Crystal  Space group  Functional  Shear modulus [GPa]  Elastic modulus (E) [GPa]
AlBe₂CuS₄  I4̄, #82  r2SCAN meta-GGA  52  132
LiNa₂Si₃B₃  P6₃/mcm, #193  r2SCAN meta-GGA  49  120
CaSnN2  Pna21  r2SCAN+rVV10  34  93
Pt₃Ca₇  P6₃mc, #186  DFT-LDA  12  33
MnZrGe  I4/mmm, #139  r2SCAN meta-GGA  68  169
ZnIr₃Ti₂  C2/m, #12  DFT (PBEsol)  105  276
L12 Pt₃Mg  -  r2SCAN meta-GGA  86  226
Ac4TeSeS4  P2/m  r2SCAN+rVV10  23  61
MgO₂ (magnesium peroxide)  Pa3̄, #205  r2SCAN meta-GGA  94  230
Sr₁₀Sb₂Te₇  R3̄m, #166  r2SCAN+rVV10  20  50
HgMgS₂  I4̄2d, #122  r2SCAN meta-GGA  18  48
Al₂Fe₅Mn  P4̄m2, #115  r2SCAN meta-GGA  36  98